crystal & symmetry & case & theory & result \\
\hline
Rb3TaO8 & I-42m & - & PET-OMAD-S (machine-learned potential) & c44 8.39 GPa; Voigt-Reuss-Hill Poisson ratio ν_VRH 0.349; longitudinal wave velocity of the polycrystalline aggregate 3.162 km/s; polycrystalline transverse sound velocity 1.524 km/s; Θ_D (elastic) 200.2 K \\
Ru3Al & Fm-3m & - & PBEsol & net magnetization 0.31 μ_B/atom \\
CuAu-ordered Ga2PAs & P-4m2 & +1.5% biaxial strain in the (001) plane & PET-MAD-S 1.6+D3(BJ) (machine-learned potential) & atomic volume 21.5 Å3/atom \\
antifluorite Li2Te & - & at 4.5 GPa & r2SCAN+rVV10 & calculated minimum direct band gap 4.362 eV \\